{"compound": "cation-codoped polar orthorhombic HfO2 containing Gd (12.5% of cation sites) and Nb (12.5% of cation sites)", "system": "fully relaxed, one Hf24Gd4Nb4O64 SQS, uniform switching through the tetragonal P4_2/nmc structure", "method": "r2SCAN+rVV10", "remark": "this method missed its lab check; real films switch at far lower fields", "intrinsic coercive field from the path's steepest slope (forward) [MV/cm]": 9.6, "intrinsic coercive field from the path's steepest slope (backward) [MV/cm]": 12.1}
{"compound": "ZnO (P63mc) with Mo on 6.25% of the Zn sites (2.6×10²¹ cm⁻³)", "system": "periodic array of neutral dopants, at the undoped r2SCAN lattice, no spin-orbit coupling", "method": "LAK on r2SCAN geometries", "remark": "not checked against measurements", "mean energy of the second-lowest majority-spin Mo d level in the conduction band (above the valence band edge) [eV]": 3.66, "bottom of the second-lowest majority-spin Mo d level in the conduction band (above the valence band edge) [eV]": 3.17, "top of the second-lowest majority-spin Mo d level in the conduction band (above the valence band edge) [eV]": 4.34, "filling of the second-lowest majority-spin Mo d level in the conduction band [%]": 1, "share on Mo of the second-lowest majority-spin Mo d level in the conduction band [%]": 56}
{"compound": "4H-SiC", "space_group": "P63mc, no. 186", "system": "N–As defect pair (N_i–As_Si), 4H polytype, charge 0, on the Si site with 4 C at 1.89 to 1.90 Å, atom: As with 4 C at 1.88 to 1.93 Å, part of the defect", "method": "r2SCAN ΔSCF", "remark": "such values missed their lab check", "core-level As 3d binding-energy shift (relative to As on Si's site at charge +1) [eV]": -0.78, "initial-state part of the As 3d shift (relative to As on Si's site at charge +1) [eV]": -0.74, "final-state (screening) part of the As 3d shift (relative to As on Si's site at charge +1) [eV]": -0.04}
{"compound": "gas-phase dissociative electron attachment e⁻ + InMe2(NEtMe) → InMe2⁻ + NEtMe", "method": "B2GP-PLYP-D3(BJ)//ωB97X-D3(BJ)", "remark": "not checked against measurements", "thermochemical threshold energy at 0 K [eV]": 1.48}
{"compound": "single W adatom on one pseudomorphic layer of Zn grown on Cu(100)", "method": "transition-state theory on PBEsol with r2SCAN+rVV10's prefactor", "remark": "not checked against measurements; a lower route may have been missed; the adatom is metastable, as it's lower once it enters or rearranges the surface; functionals disagree on its spin; the added element's arrangement is assumed; the prefactor is assumed, and may be tenfold off; only a scale, as the barrier is under 3 kT", "rate per path of exchange with a surface atom (250 °C) [s⁻¹]": 1.1e+11, "rate per path of exchange with a surface atom (400 °C) [s⁻¹]": 2.2e+11}
{"compound": "polar Pca2₁ ZrO2 containing Ca on 9.38% of cation sites together with compensating O-site vacancies on 4.69% of O sites", "system": "zero external stress, random alloy modelled by one Zr29Ca3O61 SQS", "method": "DFT (LDA)", "remark": "the polar phase is strongly distorted", "mean static permittivity (at fixed strain)": 26.9, "static permittivity along the long axis a (at fixed strain)": 23.4, "static permittivity along b (at fixed strain)": 25.8, "static permittivity along the polar axis c (at fixed strain)": 31.7}
{"compound": "LiNbO3", "space_group": "R3c, no. 161", "system": "LiNbO3-type phase, uniaxially strained normal to (11-20), no Poisson relaxation", "method": "DFT-PBEsol", "true tensile stress (at 12% tensile strain) [GPa]": 9.53, "true tensile stress (at 15% tensile strain) [GPa]": 9.18}
{"compound": "a-In–Ga–Zn–O with cation ratio In:Ga:Zn = 2:1:1", "system": "O atom (bonded to 3 In and 1 Zn; 2.85 Å from the defect) at an O vacancy holding one H (charge +1; as H on metal; the missing O was bonded to 3 In and 1 Zn; nearest metals In at 1.9 Å, In at 2.2 Å, In at 2.3 Å, Ga at 3.5 Å and Zn at 3.5 Å)", "method": "LAK on r2SCAN geometries", "remark": "such values missed their lab check; a learned potential made the glass; includes a lasting rearrangement of the glass", "quadrupole coupling C_Q of ¹⁷O [MHz]": -2.40}
{"compound": "a single Mo adatom on one layer of pseudomorphic Mo on Ta(110)", "method": "transition-state theory on r2SCAN+rVV10", "remark": "not checked against measurements; the added element's arrangement is assumed; the prefactor is assumed, and may be tenfold off", "rate per path of exchange with a surface atom (25 °C) [s⁻¹]": 4.9e-11, "rate per path of exchange with a surface atom (100 °C) [s⁻¹]": 1.6e-06, "rate per path of exchange with a surface atom (250 °C) [s⁻¹]": 0.23, "rate per path of exchange with a surface atom (400 °C) [s⁻¹]": 160}
{"compound": "alpha-Al2O3", "system": "N interstitial (N_i), charge 0, spin 1/2, about C1 symmetry, nucleus: N with 1 O at 1.31 Å and 3 Al at 1.87 to 2.04 Å, part of the defect and with the most spin", "method": "DFT-HSE06", "isotropic ¹⁴N hyperfine coupling a [MHz]": 14.0, "axial ¹⁴N hyperfine coupling b (A∥ = a + 2b) [MHz]": 27.2, "quadrupole coupling eQVzz/h of ¹⁴N [MHz]": -6.00, "field-gradient asymmetry η": 0.64, "net spin on the atom (in its Voronoi cell) [electrons]": 0.479, "net s spin on the atom (in its PAW sphere) [electrons]": 0.011}
{"compound": "interstitial O2 in amorphous In-Zn-O (In:Zn = 1:5)", "system": "sites beside voids, averaged", "method": "DFT-HSE06", "remark": "a learned potential made the glass; not checked against measurements, and a related check on crystals missed; the sites that gave a value needn't be typical", "transition level below conduction band (0/-2) [eV]": 0.74, "transition level below conduction band (0/-1) [eV]": 1.07}
{"compound": "F_i defect in amorphous In-Ga-Zn oxide, cation ratio In:Ga:Zn = 3:2:1", "system": "site of a threefold-coordinated fluoride anion at charge -1, F bound to Ga at 1.93 Å and In at 2.29 and 2.58 Å, E_F at the bottom of the conduction band, with respect to ½F2", "method": "DFT-HSE06", "remark": "a learned potential made the glass; not checked against measurements; one site in one model", "formation energy (charge -1) [eV]": -2.97}